Calculated properties

With DFT (LDA), we obtain for Sn-doped m-ZrO$_{2}$ (P21/c), 6.25 cat% Sn (fully relaxed, single Zr$_{30}$Sn$_{2}$O$_{64}$ SQS) (remark: not checked against measurements) a theoretical bandgap energy (counting any defect levels) of 3.41 eV.